Simulation summary

With ωB97M(2)//PBE0-D3(BJ), we obtain for the gas-phase reaction AlH(CH3)F → Al(CH2)F + H2 (remark: not checked against measurements; the program warned about an electronic state) a reaction enthalpy at 298 K of 309.9 kJ mol⁻¹.